{"compound": "Sc6PtSn2", "space_group": "P31m", "system": "neutral Pt interstitial, 27-atom cell", "method": "r²SCAN", "D(E) averaged from about 0.4 eV below to about 0.4 eV above E_F [states/eV per atom]": 0.985}
{"compound": "hexagonal MoRu5", "space_group": "P-6m2, No. 187", "system": "nickel on the ruthenium site (Ni_Ru) (site 4 of 6), 3.33% Ni", "method": "BLYP", "D(E) averaged from about 0.4 eV below to about 0.4 eV above E_F [states/eV per atom]": 0.950}
{"compound": "monoclinic Au2Cu8Ge", "space_group": "C2/m, No. 12", "method": "r²SCAN", "D(E) averaged from about 0.4 eV below to about 0.4 eV above E_F [states/eV per atom]": 0.305}
{"compound": "monoclinic Sr3Al11", "space_group": "C2/m, No. 12", "method": "r2SCAN+SOC", "D(E) averaged from about 0.4 eV below to about 0.4 eV above E_F [states/eV per atom]": 0.356}
{"compound": "orthorhombic Sc4AgAl3", "space_group": "Pmmm, No. 47", "system": "neutral silver on the aluminum site (Ag_Al) (site 1 of 2), 32-atom cell", "method": "HSE06", "D(E) averaged from about 0.4 eV below to about 0.4 eV above E_F [states/eV per atom]": 0.493}
{"compound": "trigonal Hf3TaSe8", "space_group": "P-3m1, No. 164", "method": "optB88-vdW", "D(E) averaged from about 0.4 eV below to about 0.4 eV above E_F [states/eV per atom]": 0.247}
{"compound": "rock-salt GaTe", "space_group": "Fm-3m", "system": "Au substituting for Ga, 1 in 16", "method": "TM", "D(E) averaged from about 0.4 eV below to about 0.4 eV above E_F [states/eV per atom]": 0.377}
{"compound": "tetragonal AgCu2I4", "space_group": "I-4, No. 82", "system": "tellurium on the iodine site (Te_I), 1 in 20", "method": "GGA-PBEsol", "D(E) averaged from about 0.4 eV below to about 0.4 eV above E_F [states/eV per atom]": 0.680}
{"compound": "tetragonal MgLa2Zn3Al4", "space_group": "P-4m2, No. 115", "system": "neutral missing zinc atom (V_Zn) (4-fold site), 30-atom cell", "method": "r2SCAN+D3(BJ)", "D(E) averaged from about 0.4 eV below to about 0.4 eV above E_F [states/eV per atom]": 0.394}
{"compound": "hexagonal YAg6Al4", "space_group": "P-6m2, No. 187", "system": "zinc on the silver site (Zn_Ag) (4-fold site), 1 in 18", "method": "GGA-PBEsol", "D(E) averaged from about 0.4 eV below to about 0.4 eV above E_F [states/eV per atom]": 0.303}
{"compound": "MnAl12", "space_group": "Im-3", "system": "Re substituting for Mn, 1 in 4", "method": "GGA-PBEsol", "D(E) averaged from about 0.4 eV below to about 0.4 eV above E_F [states/eV per atom]": 0.295}
{"compound": "orthorhombic Fe2Pd5Au", "space_group": "Pbam, No. 55", "method": "r2SCAN+rVV10", "D(E) averaged from about 0.4 eV below to about 0.4 eV above E_F [states/eV per atom]": 0.714, "spin polarization near E_F [%]": -56.68, "maximum local spin moment [Bohr magnetons]": 3.597}
{"compound": "cubic HfNi4Au", "space_group": "F-43m, No. 216", "system": "palladium on the nickel site (Pd_Ni), 1 in 16", "method": "GGA-PBEsol", "D(E) averaged from about 0.4 eV below to about 0.4 eV above E_F [states/eV per atom]": 0.734}
{"compound": "rock-salt plutonium monobismuthide", "system": "yttrium on the plutonium site (Y_Pu), 1 in 16", "method": "HSE06", "D(E) averaged from about 0.4 eV below to about 0.4 eV above E_F [states/eV per atom]": 0.347, "spin polarization near E_F [%]": 79.14, "total spin magnetic moment of the cell [Bohr magnetons]": 75.2, "maximum local spin moment [Bohr magnetons]": 5.175}
{"compound": "orthorhombic Ba4AsSe2", "space_group": "Cmcm, No. 63", "system": "aluminum on the arsenic site (Al_As), 16.7% Al", "method": "r2SCAN+D3(BJ)-ATM+SOC", "D(E) averaged from about 0.4 eV below to about 0.4 eV above E_F [states/eV per atom]": 0.544}
{"compound": "trigonal In2AlPAs2", "space_group": "P-3m1, No. 164", "system": "neutral interstitial phosphorus (P_i), 24-atom cell", "method": "AM05", "D(E) averaged from about 0.4 eV below to about 0.4 eV above E_F [states/eV per atom]": 0.297}
{"compound": "rhombohedral Sc8As3Te3Se", "space_group": "R-3m, No. 166", "method": "r2SCAN+D3(BJ)+SOC", "D(E) averaged from about 0.4 eV below to about 0.4 eV above E_F [states/eV per atom]": 0.528}
{"compound": "orthorhombic La2Zn4Al3Si", "space_group": "C222, No. 21", "system": "gallium on the zinc site (Ga_Zn) (site 2 of 3), 1 in 12", "method": "GGA-PBEsol", "D(E) averaged from about 0.4 eV below to about 0.4 eV above E_F [states/eV per atom]": 0.276}
{"compound": "CoNiInSb", "space_group": "Pmma", "method": "SOGGA11", "D(E) averaged from about 0.4 eV below to about 0.4 eV above E_F [states/eV per atom]": 0.733, "spin polarization near E_F [%]": -28.42, "maximum local spin moment [Bohr magnetons]": 0.797}
{"compound": "Y2CoZn", "space_group": "Fm-3m", "system": "Cu substituting for Co, 1 in 8", "method": "HSE06", "D(E) averaged from about 0.4 eV below to about 0.4 eV above E_F [states/eV per atom]": 0.516}
{"compound": "tetragonal Ag4SnSe5", "space_group": "I4/m, No. 87", "system": "neutral missing silver atom (V_Ag), 40-atom cell", "method": "optPBE-vdW", "D(E) averaged from about 0.4 eV below to about 0.4 eV above E_F [states/eV per atom]": 0.465}
{"compound": "IrPt2Al3", "space_group": "I4/mmm", "system": "neutral Ir-on-Pt antisite (next to 8 Al and 4 Ir), 24-atom cell", "method": "GGA-PBEsol", "D(E) averaged from about 0.4 eV below to about 0.4 eV above E_F [states/eV per atom]": 0.224}
{"compound": "Sr3Cu3Zn8", "space_group": "Immm", "method": "HSE06", "D(E) averaged from about 0.4 eV below to about 0.4 eV above E_F [states/eV per atom]": 0.379, "Hill-averaged shear modulus G_H [GPa]": 23.35, "isotropic Young's modulus in the Voigt–Reuss–Hill (VRH) scheme [GPa]": 58.51, "Poisson's ratio ν_H in the Hill approximation": 0.253}
{"compound": "orthorhombic BaIr2Ga3", "space_group": "Cmcm, No. 63", "system": "indium on the gallium site (In_Ga) (6-fold site), 1 in 12", "method": "MS-B86bl", "D(E) averaged from about 0.4 eV below to about 0.4 eV above E_F [states/eV per atom]": 0.425}
{"compound": "Ti5VN3", "space_group": "Cmmm", "system": "C substituting for N (site 4 of 4), 1 in 12", "method": "GGA-PBEsol", "D(E) averaged from about 0.4 eV below to about 0.4 eV above E_F [states/eV per atom]": 0.538}
{"compound": "tetragonal MgTi2O4", "space_group": "I41/amd, No. 141", "system": "manganese on the titanium site (Mn_Ti), 1 in 8", "method": "GGA-PBEsol", "D(E) averaged from about 0.4 eV below to about 0.4 eV above E_F [states/eV per atom]": 0.507, "spin polarization near E_F [%]": -12.11, "total spin magnetic moment of the cell [Bohr magnetons]": 3.016, "maximum local spin moment [Bohr magnetons]": 4.028}
{"compound": "SrPt3Al2", "space_group": "P6/mmm", "system": "Si substituting for Al, 8.33% Si", "method": "GGA-PBEsol", "D(E) averaged from about 0.4 eV below to about 0.4 eV above E_F [states/eV per atom]": 0.298}
{"compound": "triclinic Ti2HfSnS8", "space_group": "P-1, No. 2", "method": "LDA", "D(E) averaged from about 0.4 eV below to about 0.4 eV above E_F [states/eV per atom]": 0.199}
{"compound": "triclinic Pd4PtNiGe3", "space_group": "P1, No. 1", "system": "neutral platinum on the germanium site (Pt_Ge) (site 3 of 3), 27-atom cell", "method": "HSE06", "D(E) averaged from about 0.4 eV below to about 0.4 eV above E_F [states/eV per atom]": 0.316}
{"compound": "rhombohedral Mg2Pt3Ga2", "space_group": "R-3m, No. 166", "system": "neutral interstitial gallium (Ga_i), 28-atom cell", "method": "HSE06", "D(E) averaged from about 0.4 eV below to about 0.4 eV above E_F [states/eV per atom]": 0.171}
{"compound": "CsCl-type iron monosilicide", "system": "bismuth on the silicon site (Bi_Si), 1 in 16", "method": "HISS", "D(E) averaged from about 0.4 eV below to about 0.4 eV above E_F [states/eV per atom]": 0.103}
{"compound": "triclinic Sn2Ge5", "space_group": "P-1, No. 2", "method": "GGA-PBEsol", "D(E) averaged from about 0.4 eV below to about 0.4 eV above E_F [states/eV per atom]": 0.089}